Simulation summary

| crystal | system | method | remark | result |
|---|---|---|---|---|
| clean W(110) | reaction Hf(NMe2)4 → C8H23HfN4* + H* (by C-H scission; Hf(NMe2)4 = tetrakis(dimethylamido)hafnium) at a full inhibitor layer of (dimethylamino)dimethyl(3,3,3-trifluoropropyl)silane (bound by SiMe2(C2H4CF3)(NMe2) → SiC6H13NF3* + CH3*; 1.3 per nm²), less one molecule per cell,, in-plane cell area 1.48 nm² | r2SCAN+rVV10 | not checked against measurements | saddle-point energy relative to the isolated reactants -2.55 eV; E_a from the adsorbed state 0.39 eV; shift of the transition-state energy by the inhibitor, inhibited less uninhibited surface, each at its best site 1.07 eV; reaction energy from the separated reactants to the adsorbed products -3.84 eV |
| bare Cu(111) | reaction [C6H6N]* + Hf(MeCp)2Me2 → Me* + [C6H6N]Hf(MeCp)2Me (Hf(MeCp)2Me2 = dimethylbis(methylcyclopentadienyl)hafnium) at a full inhibitor layer of aniline (bound by aniline → C6H6N* + ½ H2; 5.4 per nm²), 1.48 nm² cell | optB88-vdW//r2SCAN+rVV10 | not checked against measurements; a surface atom is drawn up, over an unknown barrier; an inhibitor lifts off the surface, over an unknown barrier; an unconfirmed saddle | saddle-point energy relative to the isolated reactants 0.88 eV; E_a from the adsorbed state 1.57 eV |
| wurtzite CoO(0001) with 5.7 bridging OH per nm² (a model of cobalt's native oxide) | reaction MoO2Cl2 → MoO2Cl* + Cl* at a full inhibitor layer of butylphosphonic acid (bound by BuPO3H2 → PC4H10O3* + H*; 2.8 per nm²), less one molecule per cell,, 1.40 nm² cell | r2SCAN+rVV10 | not checked against measurements; the inhibitors move aside, over an unknown barrier | saddle-point energy relative to the isolated reactants -2.25 eV; shift of the transition-state energy by the inhibitor, inhibited less uninhibited surface, each at its best site 0.23 eV; reaction energy from the separated reactants to the adsorbed products -2.36 eV |
| clean Ru(0001) | reaction RuO4 → RuO3* + O* at a full inhibitor layer of benzenethiol (bound by PhSH → C6H5S* + ½ H2; 1.9 per nm²), less one molecule per cell,, in-plane cell area 1.57 nm² | optB88-vdW//r2SCAN+rVV10 | not checked against measurements; from a constrained structure, not a true saddle; its electronic state is in doubt | saddle-point energy relative to the isolated reactants -4.64 eV; shift of the transition-state energy by the inhibitor, inhibited less uninhibited surface, each at its best site -0.08 eV |